DFT results

the cubic CoSi$_{2}$(210) surface (#225) (fluorite-type structure, 15.4 Å slab, relaxed in the 1×1 cell, cut between atomic planes 0.59 Å apart, with Co outermost on one side and Si on the other, on the side cut with Si outermost, for the outermost Si atom) was studied in r²SCAN (remark: r2SCAN probably overstates the clean faces' magnetism), where its atomic displacement along the outward surface normal from the bulk-truncated position equals -0.12 Å, its in-plane displacement from the bulk position equals 0.11 Å, its net Bader charge equals 0.28 e and its minimum Si-Co distance equals 2.235 Å.
the cubic Al$_{2}$MgO$_{4}$(311) surface (#227) (spinel structure, 14.6 Å slab, relaxed in the 1×1 cell, a cut that shares one atomic plane's atoms between the two sides, with O outermost on both sides, on one of the slab's two faces, for the Al atom 0.71 Å below the outermost atom) was studied in r²SCAN (remark: may depend on the slab's thickness), where its atomic displacement along the outward surface normal from the bulk-truncated position equals -0.21 Å, its in-plane displacement from the bulk position equals 0.44 Å, its net Bader charge equals 2.45 e and its minimum Al-O distance equals 1.71 Å.